First-principles data

We ran r2SCAN+rVV10 on a vacancy of O at the head-to-tail 90° domain wall on (011) in polar orthorhombic (Pca21) HfO2 (a twin that exchanges b and c, by the operation (a,c,b), charge 0, defect at (0.25, 0.75, 0.25) of the non-polar parent's cell, O site 3-fold in one domain and 4-fold in the other, one defect per 74 Å² of wall, wall moving with oxygen staying in its cation tetrahedron) (remark: not checked against measurements; the wall slides freely from some places) and found that its highest overall climb for the wall to pass the defect (easier direction) is 0.319 eV and its highest overall climb for the wall to pass the defect (harder direction) is 0.594 eV.

When Y in place of Hf at the 180° domain wall on (010) in polar orthorhombic (Pca21) HfO2 (with the tetragonal pattern kept and the polar layers in register, at -2% biaxial strain across the polar axis, charge -1, defect at (0, 0, 0) of the non-polar parent's cell, one defect per 52 Å² of wall, wall moving with oxygen staying in its cation tetrahedron) is calculated with HSE06 on r2SCAN+rVV10 geometries (remark: not checked against measurements; uncorrected for its images' field, which can attract the wall), the highest overall climb for the wall to pass the defect (easier direction) is 0.397 eV and the highest overall climb for the wall to pass the defect (harder direction) is 0.600 eV.

When Ba in place of Pb at the head-to-tail 90° domain wall on (101) in tetragonal PbTiO3 (charge 0, defect at (0, 0, 0) of the non-polar parent's cell, one defect per 89 Å² of wall) is calculated with r2SCAN on r2SCAN+rVV10 geometries (remark: not checked against measurements; a lower bound), the highest overall climb for the wall to pass the defect (easier direction) is 0.128 eV, the highest overall climb for the wall to pass the defect (harder direction) is 0.128 eV and the barrier for the same area of wall without the defect is 0.047 eV.